When a neutral Mg vacancy in Mg2HfGa5 in P-1 (32-atom cell, from the pure elements) is calculated with PET-OMAD-S (machine-learned potential), the energy of formation is 0.10 eV.
When a V_{W} (q = 0) center (next to 4 Mo, 4 Ni and 4 W) in tetragonal ordered W1.5Mo1.5Ni in P4mm (32-atom simulation cell, with respect to the elemental phases) is calculated with mBEEF (remark: doubtful: it includes the strain energy of another functional's geometry), the energy of formation is 2.58 eV.
When a neutral Mg vacancy in Mg3RhPd2Ga3 in P-62m (27-atom cell, from the pure elements) is calculated with PBEsol, the energy of formation is 1.96 eV.
We ran PBEsol on neutral vanadium on the Ru site (14-fold site) in tetragonal V2MoRu3 in P4/mmm (24-atom simulation cell, with respect to the elemental phases) and found that its energy of formation is -0.62 eV.
We ran HSE06 on an As_{Zr} (q = 0) center in half-Heusler ZrIrAs (48-atom simulation cell, with respect to the elemental phases) (remark: doubtful: it includes the strain energy of another functional's geometry) and found that its energy of formation is 3.07 eV.
When a V_{Cu} (q = 0) center in a sheet of copper metagermanate (30-atom simulation cell, with respect to the elemental phases) is calculated with MACE-MPA-0 (machine-learned potential) (remark: not the ground state), the energy of formation is 1.77 eV.
When a V_{C} (q = 0) center (next to 3 Hf and 3 Zr) in monoclinic Hf2ZrC3 in C2/m (24-atom simulation cell, with respect to the elemental phases) is calculated with SevenNet-l3i5 (machine-learned potential), the energy of formation is 1.34 eV.
We ran r2SCAN+SOC on a neutral N vacancy (site 3 of 3) in HfZr2N3 in P-6m2 (48-atom cell, from the pure elements) (remark: doubtful: it includes the strain energy of another functional's geometry) and found that its energy of formation is 3.69 eV.
When a V_{I} (q = 0) center (next to 1 Bi, 8 I, 4 O and 4 Y) in tetragonal YBiO2I2 in P4mm (24-atom simulation cell, with respect to the elemental phases) is calculated with optB86b-vdW (remark: doubtful: it includes the strain energy of another functional's geometry), the energy of formation is 3.79 eV.
We ran r2SCAN+rVV10 on a neutral Ni-on-Te antisite in CuNi2TeO6 in R3 (40-atom cell, from the pure elements) (remark: doubtful: the cells may be in different spin or electronic states, so their differences needn't come from the stated change) and found that its energy of formation is 1.55 eV.
We ran r²SCAN on a V_{Sr} (q = 0) center in cubic BaSrPdAg in F-43m (32-atom simulation cell, with respect to the elemental phases) and found that its energy of formation is 1.41 eV.
We ran PBEsol on a neutral Al vacancy (site 2 of 6) in Al6NP4As in Pm (24-atom cell, from the pure elements) and found that its energy of formation is 3.75 eV.